We ran MACE-MPA-0 (machine-learned potential) on Co3Ga (Fm-3m) and found that its longitudinal wave speed c_L in a polycrystal is 5.659 km/s, its v_t (polycrystal) is 2.662 km/s and its elastic Debye temperature θ_D is 393.8 K.